First-principles data

1. bare β-Si₃N₄ (0001) surface, C atom (in C2H5; bonded to 3 H and C; one of 3 alike) of reacted AlEt3 (split into Al (on N) and 3 × C2H5 (on Si)), coverage 0.67 per nm²: r2SCAN ΔSCF on r2SCAN+rVV10 geometries (remark: its lab check passed, but had no case like this; the surface is metastable, as it has a lower form; other products may be lower) C 1s BE (vs. E_vac of the adsorbate-free surface, one-point calibration to experiment) 289.77 eV
2. amorphous Ga-Zn-O with Ga:Zn = 1:2, O atom (neighbours Ga at 1.82 Å (which has 4 O), Zn at 1.91 Å (4 O), Zn at 1.97 Å (4 O)), defect-free, quenched sample 6, 1 eV broadening, energy scale calibrated to ZnO's measured peak: LAK with a full core hole on r2SCAN geometries (remark: not checked against measurements; a learned potential made the glass) O K-edge absorption cross section at the 1st of 2 peaks 1.10 Mb, absolute height of the 2nd of 2 peaks in the oxygen K-edge absorption spectrum 0.44 Mb
3. clean Ta(110), reaction W(CO)5* → W(CO)4* + CO* (further dissociation; following W(CO)6 → W(CO)5* + CO*; the grafted W is bonded to four Ta of the surface), 1.23 nm² cell: r2SCAN+rVV10 (remark: the starting surface has a lower form) d(W–C) at the TS (bond cleaved) 2.92 Å, lower bound on the imaginary frequency of the transition state 111 cm-1
4. clean β-Ga₂O₃(010) surface, reaction Ga* + 3 HCl(g) + 2 NMe3(g) → Ga vacancy holding 3 H + GaCl3(NMe3)2(g) at a top Ga atom (originally bonded to 3 O), 1.37 nm² cell: rev-vdW-DF2//r2SCAN+rVV10 (remark: not checked against measurements; the surface is metastable, as it has a lower form) net reaction energy per atom removed -5.88 eV
5. otherwise hydrogen-covered (0001̄) face of 4H-SiC with bilayer steps, reaction H(g) + CH3* → CH4(g) (abstraction by a radical) at a surface Si atom at a step's edge, a neighbouring Si bears H, 2.62 nm² cell: HSE06-D3(BJ)//r2SCAN+rVV10 (remark: not checked against measurements) adsorption energy prior to reaction, negative for binding -0.05 eV, reaction energy ΔE, separated reactants → adsorbed products (before desorption) -1.16 eV, energy of desorption of the gaseous product 0.17 eV
6. amorphous In-Ga oxide (In:Ga = 1:1), O atom (bonded to 2 Ga; to 3 Ga without the defect; 2.64 Å from the defect) at an O vacancy holding one H (charge -1; as H on metal; the missing O was bonded to 2 In and 2 Ga; nearest metals Ga at 2.3 Å, In at 2.3 Å, Ga at 2.5 Å, In at 2.7 Å and Ga at 2.8 Å): DFT-r2SCAN (remark: such values missed their lab check; a learned potential made the glass; it may ionize in a larger cell; metals trap two of the electrons, and in HSE06 such forms are almost never as stable as charge +1) ¹⁷O C_Q 5.88 MHz, asymmetry parameter of the nuclear quadrupole interaction 0.60
7. CHOH on ruthenium(0001) with a chd precoverage of 1.9 per nm², 1.59 nm² cell, chd: 1,3-cyclohexadiene: rev-vdW-DF2 (remark: an adsorbed state may be short-lived) net charge of the adsorbed species by Bader analysis -0.48 e, adsorption-induced work function change -0.10 eV, wavenumber of the stiffest harmonic adsorbate mode 3481 cm-1
8. amorphous In-Zn-O with In:Zn = 1:2, O atom (bonded to 2 In and 2 Zn; 3.39 Å from the defect) at an O vacancy holding one H (charge -1; as H on metal; the missing O was bonded to 4 Zn; nearest metals Zn at 1.7 Å, Zn at 1.7 Å, Zn at 1.9 Å, Zn at 2.3 Å and Zn at 3.2 Å): LAK on r2SCAN geometries (remark: such values missed their lab check; a learned potential made the glass; it may ionize in a larger cell; metals trap two of the electrons, and in HSE06 such forms are almost never as stable as charge +1; the sign means little, as η is near 1) ¹⁷O C_Q 2.57 MHz
9. amorphous Hf₀.₅Zr₀.₅O₂/amorphous SiO₂ heterostructure, Zr atom (bonded to 6 O at 2.03 to 2.44 Å; 2.1 Å from the defect's centre; 4.8 Å into the amorphous Hf0.5Zr0.5O2 from the other interface) at an O vacancy (charge 0; 5.6 Å into the amorphous Hf0.5Zr0.5O2 from the interface) in a stack: r2SCAN ΔSCF on HSE06 geometries (remark: atoms' shifts narrowly missed their lab check; one small model of the interface; includes a wider rearrangement of the stack) zirconium 3d binding energy minus its average over the interior of the amorphous Hf₀.₅Zr₀.₅O₂ lacking the defect -1.61 eV
10. NbN in Fm3̄m, in shear on (111) along [1-10], other stresses relaxed: RPBE (remark: the same calculation in r2SCAN missed its lab check; in r2SCAN the structure is unstable, or nearly so, even before it's strained; earlier instabilities weren't tested) ideal shear strength (ISS) taken as the first peak in true stress 12.1 GPa
11. neutral W–O bond hydrolysis in WO₂(OH)–OWO₂OH (WO₃ cluster model) in water, 2 further explicit waters, in pure water, hydrolysis: r2SCAN-D4/SMD//B3LYP-D4 (remark: this method missed its lab check; in ωB97M-V/SMD it lies below a neighboring minimum, so is no barrier from that side; includes the metal's uptake of water; the metal may hold too few waters; forms with a further bridge, which can be much lower, were left out) Gibbs energy of activation Δ‡G from separated reactants (tungsten–oxygen bond cleavage, T = 25 °C) -15.4 kJ/mol
12. diamond cubic Si, Ga–Ga defect pair (Ga(Si)–Ga(Si)), net spin 0 μB at charge 0 and 1 μB at charge -1: DFT-HSE06 (remark: such values missed their lab check) full width at half maximum of the emission band at 0 K for electron capture at charge 0 0.18 eV, PL band width W(0 K) for hole capture by the -1 state 0.13 eV
13. AlBrCl on Al-terminated D0₂₃-ZrAl₃(110): rev-vdW-DF2 net charge of the adsorbed species by Bader analysis -0.72 e, work-function difference between the surface with and without the adsorbate, one adsorbate per 1.47 nm² 0.23 eV, wavenumber of the stiffest harmonic adsorbate mode 401 cm-1
14. clean Cu(111), C atom (bonded to 3 H and N; one of 6 alike) of intact adsorbed SiMe(NMe2)3, coverage 1.14 per nm²: RPBE ΔSCF on r2SCAN+rVV10 geometries (remark: its lab check passed, but had no case like this; the hole is probably overscreened in this small cell) binding energy of the C 1s photoemission line (zero at the Fermi level, calibrated using one measured line) 285.86 eV
15. cubic Y₂O₃ in Ia3̄, Ge–vacancy defect pair (Ge(Y)–Vac(O)), in its lowest form at each charge: DFT-HSE06 (remark: its two charges lie on unlike sites or axes; not checked against measurements) thermodynamic transition level ε(+3/+1) relative to the valence band maximum at a hydrostatic volumetric strain of +1.5% 2.731 eV, defect level (+3/+1) above E_v with +2% biaxial strain in the (001) plane, in the energetically preferred orientation 2.645 eV, Fermi level above E_V at which the stable charge state changes between +3 and +1, for the lowest-energy defect orientation at -1% strain under uniaxial stress along [110] 2.733 eV, Fermi level above E_V at which the stable charge state changes between +3 and +1, for the lowest-energy defect orientation at +1% strain under uniaxial stress along [110] 2.727 eV
16. the reaction SiHCl3* → SiHCl2* + Cl* on Si-terminated TaSi2(10-12) precovered with 15.7 F per nm², 1.53 nm² cell: rev-vdW-DF2 (remark: this method missed its lab check on clean surfaces' barriers; the layer has a lower arrangement that the search missed; the surface itself rearranges; counts from the reactant's rearranged layer; the top may be too high, as its layer is in a higher form than the reactant's; the search may have missed a lower arrangement of the layer; may include a further rebuilding of the surface; further bonds break past the saddle; it binds differently on the clean surface) change in apparent activation energy relative to the clean surface, both measured from the gas phase 2.28 eV